Computed values

PET-OMat-S (machine-learned potential) predicts that Co3NiSn2 (Amm2) has a frequency of the lowest Γ-point optical mode (negative values denote imaginary frequencies) of 56.32 1/cm.
MACE-MPA-0 (machine-learned potential) predicts that Sr2MgReO6 (Fm-3m) (+1.2% shear strain between [001] and [110]) has a total energy per atom referenced to zero strain of 0.396 meV atom⁻¹ and a shear stress of 0.827 GPa.
r2SCAN meta-GGA gives ZnHg4S5 (I-4m2) a VRH shear modulus G of 17.25 GPa, a Young's modulus E in the Hill approximation of 47.37 GPa, an elastic constant C11 of 90.19 GPa, an elastic constant C12 of 38.23 GPa and an elastic constant C13 of 56.18 GPa.
HSE06 hybrid DFT gives HfGe4SiN8 (C2/m) a theoretical minimum direct band gap of 2.168 eV.